DFT results

r2SCAN run on Mg_i in a-Si:H ([H] = 10 at.%), charge +1, mean over cells' lowest sites (remark: this method missed its lab check; a learned potential made the glass; charge or spin leaves the guest in some cells) finished: nearest-neighbor distance of Mg = 2.45 angstrom
PBEsol run on 2×1-reconstructed (100) face of silicon with one hydrogen atom chemisorbed on every dimer atom, band of the symmetric C-H stretch of CH3 bonded to Si (3 modes per cell) at the reacting site after the step Si-H* + SiMe3(NMe2) → Si-SiMe3* + HNMe2, 1.2 nm² cell (remark: the product may have lower forms) finished: mean length of the bonds involved in the stretch = 1.104 angstrom